DFT results

Compound	Symmetry	System	Method	Remark	Formation energy E_f [eV]
orthorhombic Sn3Si4Ge7	Imm2	V_Sn^{×} defect (site 3 of 3), 28-atom cell, from the pure elements	PET-OMAD-S (machine-learned potential)	-	2.44
rhombohedral MnRuFeAl	R3m	Ru_Mn^{×} defect, 32-atom cell, from the pure elements	r2SCAN	doubtful	0.61
monoclinic Ga4Al2P3Sb3	Pm	V_P^{×} defect (site 1 of 3), 24-atom cell, from the pure elements	PBEsol	-	2.80
ScHf5Si4	P4/m	neutral Hf vacancy (6-fold site), 40-atom cell, from the pure elements	r2SCAN	-	3.76